crystal & symmetry & system & theory & remark & result \\
\hline
InSn & #123 & - & optPBE-vdW & - & V/N 28.6 A^3/atom \\
SrCa$_{2}$P$_{2}$ & #164 & - & r2SCAN meta-GGA & without LO-TO splitting & highest Γ-point phonon frequency 266 cm^-1 \\
In5Al2As4P3 & R3m & - & DFT (PBEsol) & - & V/N 25.4 A^3/atom \\
MnAg$_{2}$ & #129 & - & PBEsol+SOC & not the ground state & magnetization M 1.11 Bohr magnetons per atom \\
Sc2TeS & R3m & +2% biaxial strain in the (11-20) plane, other dimensions held & vdW-DF & - & average band velocity magnitude at E$_{F}$ 2.337 10⁵ m/s; total energy per atom referenced to zero strain 9.548 meV per atom; direction-averaged in-plane stress σ$_{ip}$ (positive for tension) 3.270 GPa \\
YScInN$_{3}$ & #107 & +1.6% biaxial strain in the (001) plane & DSH & - & calculated energy band gap 1.93 eV \\
Zr3N2O3 & Cmcm & - & DFT (PBEsol) & - & static ε$_{r}$ 19.4 \\
Co2MoSi3 & P-4m2 & - & DFT (PBEsol) & - & DOS near E$_{F}$ (about ±0.2 eV) 0.054 states/eV per atom; arithmetic mean of the Voigt and Reuss shear moduli 105.2 GPa; E$_{VRH}$ 270.3 GPa; single-crystal elastic constant C11 369.9 GPa; single-crystal elastic constant C12 110.7 GPa; single-crystal elastic constant C13 142.7 GPa \\
Ti3SSe5 & P3m1 & - & rVV10 & - & formation enthalpy -1.14 eV per atom \\
Cu$_{2}$CdSnSe$_{2}$Te$_{2}$ & #42 & - & PBEsol+D3(BJ) & - & DOS near E$_{F}$ (about ±0.2 eV) 0.082 states/eV per atom \\
Sr$_{3}$TiSn$_{2}$O$_{9}$ & #164 & - & SevenNet-l3i5 (machine-learned potential) & - & V/N 13.3 A^3/atom \\
Y$_{3}$Ru$_{2}$In & #123 & -1% biaxial strain in the (110) plane & SevenNet-l3i5 (machine-learned potential) & - & softest optical mode frequency at q = 0 (negative if unstable) 45.60 cm^-1 \\